Calculated properties

TaMo3 in P2/m
functional: optB88-vdW
cell volume per atom: 16.3 A^3/atom

Ni3AuSn2 in P-3m1
functional: r2SCAN
crystallographic density D_x: 11.42 g/cm3
mean nearest-neighbour distance: 2.596 Å
lattice parameter along the a axis: 4.335 Å
c-axis lattice parameter: 5.452 Å
mean first-shell distance ⟨R⟩ for the Ni site: 2.772 Å

Mg2ZrO4 in Pbam
functional: SOGGA
static relative permittivity: 18.2

InCdSbSe in R3m
functional: LDA
remark: doubtful: it includes the strain energy of another functional's geometry
formation enthalpy: -0.27 eV/atom

MgGa2SiN4 in I-42m
functional: HSE06
theoretical smallest valence-to-conduction band gap at the same k-point: 4.400 eV

MoRh in P4/mmm
functional: optB88-vdW
density of states within about 0.2 eV of the Fermi energy: 0.554 states/eV per atom
mean magnitude of the group velocity on the Fermi surface: 6.960 10⁵ m/s

AlScMgS4 in Imma
functional: r2SCAN
cell volume per atom: 20.0 A^3/atom

PdTi5 in Cmmm, +3% [100] uniaxial strain
functional: MACE-MPA-0 (machine-learned potential)
cell volume per atom: 16.6 A^3/atom

YScAlN3 in P3m1, +2.4% uniaxial strain along [1-100]
functional: PET-OMAD-S (machine-learned potential)
elastic strain energy: 5.145 meV atom⁻¹
uniaxial stress (tension positive): 5.941 GPa

δ-Ni2Al3 in P-3m1, -3% [11-20] uniaxial strain
functional: r2SCAN
minimum optical phonon frequency ω_min at the Γ point (imaginary modes negative): 207.5 cm-1

ilmenite-type SnCaO3
functional: r2SCAN+D3(BJ)-ATM
theoretical smallest valence-to-conduction band gap at the same k-point: 4.107 eV

BaF2 in P63/mmc
functional: MS2
remark: doubtful: it includes the strain energy of another functional's geometry
formation enthalpy: -3.71 eV/atom
measured: BaF2 (fluorite type, Fm-3m): formation enthalpy = -287 kcal/mol (298 K)

InNaS2 in R3m, keeping the NaScS2 lattice
functional: HSE06
theoretical VBM–CBM gap: 2.82 eV
measured: unstrained InNaS2 (R-3m): band gap = 2.3 eV

FeRuZrSi in F-43m
functional: SevenNet-0 (machine-learned potential)
cell volume per atom: 14.3 A^3/atom

Ga4InAs5 in R3m
functional: PBEsol
minimum optical phonon frequency ω_min at the Γ point (imaginary modes negative): 36.69 cm-1

Pt3W2 in I4/mmm
functional: PBEsol
cell volume per atom: 15.1 A^3/atom